tetragonal (P4mm) PbZr0.5Ti0.5O3(001) sandwiched between short-circuited Cr(001) electrodes, 17 cation planes thick, ending in (Zr,Ti)O2, ordered alloy, bcc Cr strained to fit the film, abrupt single-domain model
functional: spin-polarized r²SCAN+rVV10 on geometries relaxed without spin
remark: the same calculation in HSE06 missed its lab check; carriers spilled into the film in r2SCAN+rVV10, so barriers and fields reflect a pinned band edge, not the interface
n-type SBH (polarization away from the interface): 0.74 eV
n-type SBH (polarization into the interface): -0.13 eV
p-type Schottky barrier with polarisation pointing away from the interface: 2.08 eV
hole SBH at the interface on the head side of the polarization vector: 2.94 eV

orthorhombic (Pca2_1) HfO2(001) ferroelectric capacitor with C-terminated TiC(111) electrodes at zero bias, 8 cation planes thick, rock-salt TiC strained to fit the film, single domain, polarization counted from cubic fluorite
functional: r²SCAN+rVV10
remark: the same calculation in HSE06 missed its lab check; an electrode reconstructed; an interface reacted
n-type SBH (polarization away from the interface): 1.80 eV
n-type SBH (polarization into the interface): 2.99 eV
p-type Schottky barrier with polarisation pointing away from the interface: 3.27 eV
hole SBH at the interface on the head side of the polarization vector: 2.08 eV

(0001)-oriented wurtzite GaN between short-circuited vanadium-terminated VN(111) electrodes, slab spanning 8 cation planes, NaCl-structure VN constrained to the film's in-plane lattice, one domain
functional: r²SCAN+rVV10
remark: the same calculation in HSE06 missed its lab check; an interface reacted; carriers spilled into the film in r2SCAN+rVV10, so barriers and fields reflect a pinned band edge, not the interface; in GaN, electron barriers came out too high and hole barriers too low
n-type SBH (polarization away from the interface): -0.74 eV
n-type SBH (polarization into the interface): 1.48 eV
p-type Schottky barrier with polarisation pointing away from the interface: 3.02 eV
hole SBH at the interface on the head side of the polarization vector: 0.79 eV

orthorhombic (Pca2_1) ZrO2(001) ferroelectric capacitor with W(110) electrodes at zero bias, 8 cation planes thick, bcc W strained to fit the film, abrupt single-domain model, polarization counted from cubic fluorite, with 1 O added for each outermost cation at its top interface, polarized toward the top interface
functional: r²SCAN+rVV10
remark: the same calculation in HSE06 missed its lab check
n-type SBH (polarization away from the interface): 1.52 eV
n-type SBH (polarization into the interface): 1.29 eV
p-type Schottky barrier with polarisation pointing away from the interface: 2.89 eV
hole SBH at the interface on the head side of the polarization vector: 3.12 eV

a shorted capacitor of tetragonal (P4mm) BaTiO3 (001) between Pt(001) electrodes, 17 cation planes thick, ending in TiO2, fcc Pt strained to fit the film, abrupt single-domain model, with Sn in place of all the outermost cations at its top interface, polarized toward the top interface
functional: HSE06 band edges on the r²SCAN+rVV10 line-up
remark: this method missed its lab check
n-type SBH (polarization away from the interface): 0.89 eV
n-type SBH (polarization into the interface): 2.03 eV
p-type Schottky barrier with polarisation pointing away from the interface: 2.47 eV
hole SBH at the interface on the head side of the polarization vector: 1.33 eV

shorted capacitor of wurtzite Al0.67Sc0.33N (0001) on Pt(111) and under Zr-ended ZrN(111), 8 cation planes thick, ordered alloy with zigzag chains of the rarer cation, fcc Pt and rock-salt ZrN strained to fit the film, abrupt single-domain model, polarized away from the top interface
functional: r²SCAN+rVV10
remark: the same calculation in HSE06 missed its lab check
n-type SBH (polarization away from the interface): 0.99 eV
n-type SBH (polarization into the interface): 2.26 eV
p-type Schottky barrier with polarisation pointing away from the interface: 2.40 eV
hole SBH at the interface on the head side of the polarization vector: 1.14 eV

a shorted capacitor of tetragonal (P4mm) KNbO3 (001) between VN(001) electrodes, 16 cation planes thick, ending in NbO2 below and KO above, rock-salt VN strained to fit the film, started as one domain, polarized away from the top interface
functional: RPBE on r²SCAN+rVV10 geometries
remark: the same calculation in HSE06 missed its lab check; sensitive to the k-mesh; carriers spilled into the film in r2SCAN+rVV10, so barriers and fields reflect a pinned band edge, not the interface
n-type SBH (polarization away from the interface): -0.50 eV
n-type SBH (polarization into the interface): -0.29 eV
p-type Schottky barrier with polarisation pointing away from the interface: 2.14 eV
hole SBH at the interface on the head side of the polarization vector: 1.94 eV

a shorted capacitor of wurtzite ZnO (0001) between Ta(110) electrodes, 8 cation planes thick, bcc Ta strained to fit the film, single domain
functional: LDA on r²SCAN+rVV10 geometries
remark: the same calculation in HSE06 missed its lab check; an electrode reconstructed; an interface reacted; a band edge is near the Fermi level in r2SCAN+rVV10, so carriers may spill into the film
n-type SBH (polarization away from the interface): -1.03 eV
n-type SBH (polarization into the interface): -0.52 eV
p-type Schottky barrier with polarisation pointing away from the interface: 1.78 eV
hole SBH at the interface on the head side of the polarization vector: 1.27 eV

a shorted capacitor of polar (Pca21) Hf0.5Zr0.5O2 (111) between Pt(111) electrodes, 6 cation planes thick, ordered alloy, fcc Pt strained to fit the film, abrupt single-domain model, polarization counted from cubic fluorite, with 1/2 N added for each outermost cation at its top interface, polarized toward the top interface
functional: RPBE on r²SCAN+rVV10 geometries
remark: the same calculation in HSE06 missed its lab check; an electrode reconstructed
n-type SBH (polarization away from the interface): 2.15 eV
n-type SBH (polarization into the interface): 1.88 eV
p-type Schottky barrier with polarisation pointing away from the interface: 2.01 eV
hole SBH at the interface on the head side of the polarization vector: 2.28 eV

orthorhombic (Pca2_1) HfO2(001) ferroelectric capacitor with Ti-terminated TiN(111) electrodes at zero bias, 8 cation planes thick, rock-salt TiN strained to fit the film, abrupt single-domain model, polarization counted from cubic fluorite, with 1 O added for each outermost cation at its top interface, polarized away from the top interface
functional: TASK on r²SCAN+rVV10 geometries
remark: the same calculation in HSE06 missed its lab check
n-type SBH (polarization away from the interface): 2.00 eV
n-type SBH (polarization into the interface): 1.71 eV
p-type Schottky barrier with polarisation pointing away from the interface: 3.82 eV
hole SBH at the interface on the head side of the polarization vector: 4.12 eV

a shorted capacitor of tetragonal (P4mm) PbTiO3 (001) between Co-ended CoAl(001) electrodes, 16 cation planes thick, ending in TiO2 below and PbO above, CsCl-type CoAl strained to fit the film, abrupt single-domain model, polarized away from the top interface
functional: spin-polarized r²SCAN+rVV10 on geometries relaxed without spin
remark: the same calculation in HSE06 missed its lab check; sensitive to spin; carriers spilled into the film in r2SCAN+rVV10, so barriers and fields reflect a pinned band edge, not the interface
n-type SBH (polarization away from the interface): 0.28 eV
n-type SBH (polarization into the interface): -0.23 eV
p-type Schottky barrier with polarisation pointing away from the interface: 1.72 eV
hole SBH at the interface on the head side of the polarization vector: 2.24 eV

a shorted capacitor of polar (Pca21) Hf0.5Zr0.5O2 (001) between W(110) electrodes, 8 cation planes thick, ordered alloy, bcc W strained to fit the film, abrupt single-domain model, polarization counted from cubic fluorite, with Sr in place of all the outermost cations and 1 O removed for each outermost cation at its top interface, polarized away from the top interface
functional: RPBE on r²SCAN+rVV10 geometries
remark: the same calculation in HSE06 missed its lab check
n-type SBH (polarization away from the interface): 0.91 eV
n-type SBH (polarization into the interface): 1.86 eV
p-type Schottky barrier with polarisation pointing away from the interface: 3.26 eV
hole SBH at the interface on the head side of the polarization vector: 2.31 eV

a shorted capacitor of wurtzite Ga0.67Sc0.33N (0001) between Si-ended NiSi2(111) electrodes, 8 cation planes thick, ordered alloy with zigzag chains of the rarer cation, fluorite-type NiSi2 strained to fit the film, abrupt single-domain model
functional: r²SCAN+rVV10
remark: the same calculation in HSE06 missed its lab check
n-type SBH (polarization away from the interface): 1.81 eV
n-type SBH (polarization into the interface): 1.77 eV
p-type Schottky barrier with polarisation pointing away from the interface: 1.67 eV
hole SBH at the interface on the head side of the polarization vector: 1.71 eV

orthorhombic (Pca2_1) Hf0.5Zr0.5O2(111) ferroelectric capacitor with Ru(0001) electrodes at zero bias, 6 cation planes thick, ordered alloy, hcp Ru strained to fit the film, abrupt single-domain model, polarization relative to cubic fluorite, Al replacing the metal in the top electrode's first plane, P pointing toward the top interface
functional: HSE06 band edges on the r²SCAN+rVV10 line-up
remark: this method missed its lab check
n-type SBH (polarization away from the interface): 2.14 eV
n-type SBH (polarization into the interface): 1.82 eV
p-type Schottky barrier with polarisation pointing away from the interface: 3.59 eV
hole SBH at the interface on the head side of the polarization vector: 3.91 eV

shorted Hf0.5Zr0.5O2-based FeCAP (Pca21 phase, (111) orientation) with Rh(111) electrodes, 6 cation planes thick, ordered alloy, fcc Rh strained to fit the film, abrupt single-domain model, polarization counted from cubic fluorite, with 1/2 H added for each outermost cation at its top interface, polarized toward the top interface
functional: PBEsol on r²SCAN+rVV10 geometries
remark: the same calculation in HSE06 missed its lab check
n-type SBH (polarization away from the interface): 1.80 eV
n-type SBH (polarization into the interface): 1.88 eV
p-type Schottky barrier with polarisation pointing away from the interface: 2.23 eV
hole SBH at the interface on the head side of the polarization vector: 2.14 eV

a shorted capacitor of polar (Pca21) ZrO2 (111) between Ru(0001) electrodes, 6 cation planes thick, hcp Ru strained to fit the film, abrupt single-domain model, polarization counted from cubic fluorite, with 1/2 F added for each outermost cation at its top interface, polarized away from the top interface
functional: HSE06 band edges on the r²SCAN+rVV10 line-up
remark: this method missed its lab check
n-type SBH (polarization away from the interface): 2.10 eV
n-type SBH (polarization into the interface): 2.31 eV
p-type Schottky barrier with polarisation pointing away from the interface: 3.46 eV
hole SBH at the interface on the head side of the polarization vector: 3.24 eV

orthorhombic (Pca2_1) Hf0.5Zr0.5O2(001) ferroelectric capacitor with Ti-terminated TiN(111) electrodes at zero bias, 8 cation layers, ordered alloy, rock-salt TiN pseudomorphic to the film, abrupt, single domain, P = 0 for cubic fluorite, electrode metal of the first plane at the top interface substituted by Al, P pointing away from the top interface
functional: HSE06 band edges on the r²SCAN+rVV10 line-up
remark: this method missed its lab check; the film became distorted at an interface
n-type SBH (polarization away from the interface): 1.23 eV
n-type SBH (polarization into the interface): 0.80 eV
p-type Schottky barrier with polarisation pointing away from the interface: 4.50 eV
hole SBH at the interface on the head side of the polarization vector: 4.94 eV

parallel-plate capacitor of wurtzite-type Al0.67Sc0.33N(0001) with both Pt(111) plates grounded, 8 cation planes thick, ordered alloy with zigzag chains of the rarer cation, fcc Pt strained to fit the film, single domain, with 1/3 O added for each outermost cation at its top interface, polarized away from the top interface
functional: LDA on r²SCAN+rVV10 geometries
remark: the same calculation in HSE06 missed its lab check; an interface reacted
n-type SBH (polarization away from the interface): 1.22 eV
n-type SBH (polarization into the interface): 1.85 eV
p-type Schottky barrier with polarisation pointing away from the interface: 1.66 eV
hole SBH at the interface on the head side of the polarization vector: 1.03 eV

parallel-plate capacitor of wurtzite-type AlN(0001) with both Cr(111) plates grounded, 8-cation-layer monodomain film, abrupt interfaces, body-centered cubic chromium strained to match
functional: PBEsol with a finer k-mesh on r²SCAN+rVV10 geometries
remark: the same calculation in HSE06 missed its lab check; an electrode reconstructed
n-type SBH (polarization away from the interface): 1.78 eV
n-type SBH (polarization into the interface): 2.18 eV
p-type Schottky barrier with polarisation pointing away from the interface: 2.45 eV
hole SBH at the interface on the head side of the polarization vector: 2.06 eV

a shorted capacitor of polar (Pca21) Hf0.5Zr0.5O2 (001) between Mo(110) electrodes, 8 cation planes thick, ordered alloy, bcc Mo strained to fit the film, abrupt single-domain model, polarization counted from cubic fluorite, with Ti in place of the metal of the electrode's first plane at its top interface, polarized away from the top interface
functional: HSE06 band edges on the r²SCAN+rVV10 line-up
remark: this method missed its lab check
n-type SBH (polarization away from the interface): 1.48 eV
n-type SBH (polarization into the interface): 2.05 eV
p-type Schottky barrier with polarisation pointing away from the interface: 4.29 eV
hole SBH at the interface on the head side of the polarization vector: 3.73 eV

LaNiO3(001)/Pca2_1-HfO2(001)/LaNiO3(001) heterostructure in short circuit with NiO2 electrode termination at both interfaces, 8 cation planes, electrodes of cubic perovskite LaNiO3 strained to the film lattice, abrupt interfaces and one polar domain, P referenced to centrosymmetric cubic fluorite
functional: RPBE on r²SCAN+rVV10 geometries
remark: the same calculation in HSE06 missed its lab check; the electrode is strained by up to 6.6%; an electrode reconstructed; sensitive to spin; a band edge is near the Fermi level in r2SCAN+rVV10, so carriers may spill into the film
n-type SBH (polarization away from the interface): 4.40 eV
n-type SBH (polarization into the interface): 4.35 eV
p-type Schottky barrier with polarisation pointing away from the interface: 0.14 eV
hole SBH at the interface on the head side of the polarization vector: 0.20 eV

orthorhombic (Pca2_1) HfO2(001) ferroelectric capacitor with N-terminated WN(0001) electrodes at zero bias, 8 cation layers thick, NiAs-type WN strained to match the film, abrupt interfaces, single domain, polarization referenced to cubic fluorite
functional: PBEsol with a finer k-mesh on r²SCAN+rVV10 geometries
remark: the same calculation in HSE06 missed its lab check; the electrode is strained by up to 6.7%; an electrode reconstructed
n-type SBH (polarization away from the interface): 1.49 eV
hole SBH at the interface on the head side of the polarization vector: 0.06 eV

orthorhombic (Pca2_1) HfO2(001) ferroelectric capacitor with W(110) electrodes at zero bias, 8 cation planes thick, bcc W strained to fit the film, abrupt single-domain model, polarization counted from cubic fluorite, with 1/2 O added and 1/2 H added for each outermost cation at its top interface, polarized toward the top interface
functional: r²SCAN+rVV10
remark: the same calculation in HSE06 missed its lab check
n-type SBH (polarization away from the interface): 1.81 eV
n-type SBH (polarization into the interface): 2.07 eV
p-type Schottky barrier with polarisation pointing away from the interface: 3.16 eV
hole SBH at the interface on the head side of the polarization vector: 2.89 eV

capacitor stack at 0 V (film: wurtzite Zn0.67Mg0.33O (0001), both electrodes: Mo-terminated MoN (0001)), 8 cation planes thick, ordered alloy with zigzag chains of the rarer cation, NiAs-type MoN strained to fit the film, single domain
functional: PBEsol on r²SCAN+rVV10 geometries
remark: the same calculation in HSE06 missed its lab check; an interface reacted; carriers spilled into the film in r2SCAN+rVV10, so barriers and fields reflect a pinned band edge, not the interface
n-type SBH (polarization away from the interface): -0.54 eV
n-type SBH (polarization into the interface): -0.92 eV
p-type Schottky barrier with polarisation pointing away from the interface: 2.17 eV
hole SBH at the interface on the head side of the polarization vector: 2.55 eV